Simulation summary

According to r²SCAN molecular dynamics, the recoil ejection of H from the surface of Si(110), with one H on each top Si atom, then modified (added H: 9.6 per nm²) (kick along the outward normal to the H atom, which has 1 H-Si bond to the surface and is outermost, 1.25 nm² cell at 0 K, one trajectory after a recoil of 3.933 eV) has an elevation of H relative to its starting height at an elapsed time of 2.07 fs of 0.53 Å, an elevation of H relative to its starting height at an elapsed time of 4.78 fs of 1.05 Å, an elevation of H relative to its starting height at an elapsed time of 8.86 fs of 1.57 Å and an elevation of H relative to its starting height at an elapsed time of 14.74 fs of 2.07 Å.